HSE gives Cd3LaAs3 (P63/mmc) a calculated minimum direct band gap of 0.93 eV.